DFT results

| Formula | Symmetry | Case | Method | Remark | Result | expt. |
|---|---|---|---|---|---|---|
| Fe2ZnGe | P4/mmm | - | PBE | - | electronic DOS in a window of about ±0.4 eV centered on the Fermi energy 1.107 states/eV per atom; spin polarization ratio near the Fermi energy -55.38 %; largest atomic spin magnetic moment 0.804 Bohr magnetons | - |
| TiFeS2 | P-3m1 | - | PBE | - | electronic DOS in a window of about ±0.2 eV centered on the Fermi energy 0.757 states/eV per atom; avg. Fermi velocity vF 2.488 10⁵ m/s; spin polarization ratio near the Fermi energy -57.28 %; largest atomic spin magnetic moment 2.589 Bohr magnetons | - |
| NbMoRu6 | P4/mmm | V_Nb^{×}, under +2% of biaxial strain in the (001) plane, 32-atom cell | LDA | - | electronic DOS in a window of about ±0.4 eV centered on the Fermi energy 1.198 states/eV per atom | - |
| Pd2Si | P31m | Ge substituting for Si (site 2 of 2), 1 in 9 | PBE+rVV10L | doubtful: it includes the strain energy of another functional's geometry | ΔE_sub 0.69 eV | - |
| Hf3SnSe2S6 | C2/m | 2D slab, 1 layer | PBE+D3(BJ) | - | workfunction 6.21 eV | - |
| HgSnNP | P3m1 | - | PBE | without LO-TO splitting | highest phonon wavenumber at q = 0 (without LO–TO splitting) 545 cm^-1 | - |
| α-LaS2 | - | Sb_S (next to 5 La), 1 in 16 | WC | doubtful: it includes the strain energy of another functional's geometry | ΔE_sub 3.95 eV | - |
| Ni3Zn2Ga | P4/mmm | - | r2SCAN | - | calculated band gap 0.00 eV | - |
| HfSSe | P3m1 | Bi substituting for S, under +1.5% of biaxial strain in the (0001) plane, 1 in 9 | PBE+D3(BJ) | - | lattice parameter a 3.715 Å; c 5.966 Å; average distance from the dopant site to its 3 nearest neighbors 2.960 Å; change in cell volume per atom 1.098 % | - |
| Sc3In2N5 | Immm | (010) slab, 4.5 Å film | r2SCAN | - | calculated band gap 1.81 eV | - |
| BaSrHfTiO6 | F-43m | - | SevenNet-l3i5 (machine-learned potential) | - | arithmetic mean of the Voigt and Reuss shear moduli 93.64 GPa; VRH Young's modulus 235.6 GPa; maximum zone-centre phonon frequency ω_max of the modelled cell 787.7 cm^-1; Poisson's ratio from the Hill-averaged bulk and shear moduli 0.258; longitudinal wave speed cL in a polycrystal 6.551 km s⁻¹; polycrystalline transverse sound velocity 3.741 km s⁻¹ | - |
| stishovite (SiO2) | P42/mnm | (001) slab, 9.4 Å film | PBEsol | - | VBM depth below vacuum 6.69 eV | SiO2 (amorphous): ionisation energy 9.4 eV |
| PbSeO3 | P21/m | (001) surface, 19.2 Å film | r2SCAN | - | surface energy γ 0.18 J/m² | - |
| CaSc2ZrO6 | P21/c | - | PBEsol | - | closest atom–atom distance 1.990 Å | - |
| Hf3ZrO8 | Amm2 | V_O^{×} (site 4 of 6), 24-atom cell, from the pure elements | PBE | - | formation energy E_f 5.91 eV | - |
| Si4Sn3Ge | P-43m | - | PET-OMat-S (machine-learned potential) | - | bulk modulus 56 GPa | - |